Formula	Symmetry	System	Method	Remark	Smallest-magnitude principal value of the ⁹¹Zr hyperfine tensor [MHz]	A(⁹¹Zr) principal value (middle in magnitude) [MHz]	A(⁹¹Zr) principal value (largest in magnitude) [MHz]
monoclinic ZrO$_{2}$	P2$_{1}$/c	tellurium-on-oxygen substitution, charge -1, spin 1/2, on the O site with 3 Zr at a mean 2.09 Å, about C1 symmetry, nucleus: Zr with 7 O at 2.04 to 2.30 Å, 3.07 Å from the atom with the most spin	HSE06 hybrid DFT	hardly checked against measurements for such a metal; much of the isotropic part may be the PAW potential's error; the isotropic part is numerically unsure by about 3 MHz; the orbital term is left out, and may be large; the isotropic part lacks core polarization	15.3	29.3	39.3